Simulation summary

O vacancy with added 2 F near the interface of HfO2/SiO2 on Si0.75Ge0.25(001) strained to Si, 0.1 Å into the amorphous SiO2 from interface 1, the upper (001) face of Si0.75Ge0.25 against SiO2 | HISS (remark: one site in one model; shallow levels aren't counted) | thermodynamically stable charge state for all Fermi levels in the Si0.75Ge0.25 gap 0.00 e
an O vacancy near the interface of SiO2 on Si0.75Ge0.25(001) strained to Si, 1.8 Å into the amorphous SiO2 from interface 1 | DFT (r2SCAN) (remark: one site in one model; shallow levels aren't counted) | thermodynamically stable charge state for all Fermi levels in the Si0.75Ge0.25 gap 0.00 e